First-principles data

r2SCAN predicts that Mg6PdAu3 (P21/m) has an unscreened plasma frequency of 6.16 eV, a root-mean-square Fermi velocity of 9.36 ×10⁵ m/s, a ρλ of 12.7 ×10⁻¹⁶ Ω m², an ωp,min of 5.69 eV, an ωp,max of 6.78 eV and a resistivity scaling figure of merit ρλ for the best axis of 10.8 ×10⁻¹⁶ Ω m².